First-principles data

- Heusler AlCo2Ta, zirconium atom occupying a tantalum lattice site, on 1 of 8 sublattice sites: HSE06 near-Fermi-level density of states (DOS, window half-width ≈ 0.4 eV) 0.272 states/eV per atom, electron spin polarization in an energy window around E_F 27.03 %, net magnetic moment of the simulation cell (spin only) 15.21 μB, maximum spin magnetic moment on a single atom 1.358 μB
- Pd3CoSi4 in Pm, aluminum atom occupying a cobalt lattice site, on 1 of 4 sublattice sites: OFR2 near-Fermi-level density of states (DOS, window half-width ≈ 0.4 eV) 0.302 states/eV per atom
- GaZnBa in Pnma, neutral zinc vacancy defect, 24 atoms per supercell: HSE06 near-Fermi-level density of states (DOS, window half-width ≈ 0.4 eV) 0.525 states/eV per atom
- W10GeSi5 in C2, Ga substituting for Si (next to 2 Ge and 8 W), 1 in 10: HISS near-Fermi-level density of states (DOS, window half-width ≈ 0.4 eV) 0.388 states/eV per atom
- AgSrBa2 in R3m, neutral hydrogen at an interstitial site, 28 atoms per supercell: HSEsol near-Fermi-level density of states (DOS, window half-width ≈ 0.4 eV) 0.962 states/eV per atom
- Al2Cu4Ni in R3m, palladium atom occupying a copper lattice site (site 1 of 4), 6.25% Pd-doped: r2SCAN+rVV10 near-Fermi-level density of states (DOS, window half-width ≈ 0.4 eV) 0.405 states/eV per atom
- SnHgSe in Cmme, neutral tin vacancy defect, 24 atoms per supercell: r2SCAN+rVV10 near-Fermi-level density of states (DOS, window half-width ≈ 0.4 eV) 0.259 states/eV per atom
- In4Bi5AgAu6 in Fmmm: HSE06 near-Fermi-level density of states (DOS, window half-width ≈ 0.4 eV) 0.321 states/eV per atom
- GaIr7 in Fm-3m, zinc atom occupying a gallium lattice site, on 1 of 4 sublattice sites: r2SCAN+SOC near-Fermi-level density of states (DOS, window half-width ≈ 0.4 eV) 0.808 states/eV per atom
- AlGa2Rh4Y in R-3m, neutral rhodium antisite on the gallium site, 32 atoms per supercell: HSE06 near-Fermi-level density of states (DOS, window half-width ≈ 0.4 eV) 0.254 states/eV per atom
- MoNbTi6C4 in R3m: SCAN+rVV10 near-Fermi-level density of states (DOS, window half-width ≈ 0.4 eV) 0.693 states/eV per atom
- Cu2Sb-type manganese aluminum germanide in P4/nmm, copper atom occupying a manganese lattice site, on 1 of 8 sublattice sites: LDA near-Fermi-level density of states (DOS, window half-width ≈ 0.4 eV) 0.464 states/eV per atom, electron spin polarization in an energy window around E_F -3.19 %, net magnetic moment of the simulation cell (spin only) 15.54 μB, maximum spin magnetic moment on a single atom 2.534 μB